First-principles data

Ta diffusion along the coincidence interface of Ru(0001) with Si-terminated 3C-SiC(111), matched at 4:3 surface cells, rotated by 30°, SiC strained by 1.4% and 1.4%
functional: DFT (r2SCAN)
remark: this method missed its lab check; an idealized interface
migration energy of the Ta–vacancy pair on Ru sites along [2-1-10]: 2.71 eV
migration energy of the Ta–vacancy pair on Ru sites along [01-10]: 2.71 eV